compound & case & theory & Bader charge of the reacting Br atom at the transition state [e] \\
\hline
Au(111) with 0.9 Br per nm² on its terrace & etch step *AuBr + *Br → AuBr2(g) (the Au is an adatom, and takes Br from the terrace), 1.16 nm² cell & r2SCAN+rVV10 & -0.34 \\